Calculated properties

a regular Si-Si bond with added S near the interface of Si4O5N2 on Si(001), 0.1 Å into the amorphous Si4O5N2 from interface 2
functional: TASK
remark: one site in one model; shallow levels aren't counted; the passivant doesn't stay bonded at the defect; includes a wider rearrangement of the stack
q for all E<sub>F</sub> within the Si band gap: 0.00 e

Si dangling bond (backed by two O and one Si) with added OH near the interface of SiO2 on Si(001) (model 2), 0.9 Å from interface 1 on the amorphous SiO<sub>2</sub> side
functional: HISS
remark: one site in one model; shallow levels aren't counted; a lower structure may be missing
q for all E<sub>F</sub> within the Si band gap: 0.00 e